First-principles data

r2SCAN+rVV10 run on β-Si3N4(0001) with 6.0 NH2 and 6.0 NH per nm², C atom (in a molecule with no bond to the surface; bonded to 3 H and C; one of 2 alike) of intact adsorbed Ru(EtCp)2, coverage 0.67 per nm² finished: bond length C-H = 1.09 Å, bond length C-C = 1.53 Å, height above the adsorbate-free surface's top heavy atom = 2.9 Å
r2SCAN+rVV10 run on Ru(0001) with one hcp-bound O atom per four top-layer Ru atoms (2×2 periodicity), C atom (bonded to 3 H and C; one of 6 alike) of intact adsorbed SiH2(NHtBu)2, coverage 0.57 per nm² (remark: at best metastable, as a reacted form is lower) finished: bond length C-H = 1.09 Å, bond length C-C = 1.53 Å, height above the adsorbate-free surface's top heavy atom = 2.7 Å
r2SCAN+rVV10 run on Si(100)-(2×1), with one Cl on each dimer atom, C atom (in C13H17HfO; bonded to H, 2 C and Hf; one of 8 alike) of reacted Hf(MeCp)2Me(OMe) (split into C13H17ClHfO (with Cl from the slab, with no bond to the surface) and CH3 (on Si)), coverage 0.42 per nm² (remark: other products may be lower) finished: bond length C-H = 1.08 Å, shortest bond length C-C = 1.41 Å, longest bond length C-C = 1.43 Å, bond length C-Hf = 2.54 Å, height above the adsorbate-free surface's top heavy atom = 2.6 Å
r2SCAN+rVV10 run on hydroxylated monoclinic HfO2(-111), with 2.3 terminal OH and 2.3 bridging OH per nm², C atom (in C9H16HfN2; bonded to H, 2 C and Hf; one of 5 alike) of the adsorbed product of the step O-Hf(C5H5)(NMe2)2* + O → O-Hf(C5H5)(NMe2)(NMeCH2)* + OH (earlier: HfCp(NMe2)3 binds at O-H and loses NMe2 as HNMe2), coverage 0.76 per nm² (remark: the product may have lower forms) finished: bond length C-H = 1.08 Å, shortest bond length C-C = 1.41 Å, longest bond length C-C = 1.42 Å, bond length C-Hf = 2.56 Å, height above the adsorbate-free surface's top heavy atom = 2.9 Å